Calculations on Cu on Si's site in alpha-quartz SiO2 (space group P3221) (charge -2, spin 1/2, about C2 symmetry, nucleus: O with 2 Si at 1.59 to 1.64 Å, 4.37 Å from the atom with the most spin, mean of 2 alike) with r2SCAN on HSE06 geometries yield a ¹⁷O quadrupole coupling constant of -5.06 MHz and an integrated spin magnetization in the atom's Voronoi volume of 0.002 electrons.